## AlIn3N4 in Pm
PET-OMat-S (machine-learned potential) results
average volume per atom: 14.6 Å3/atom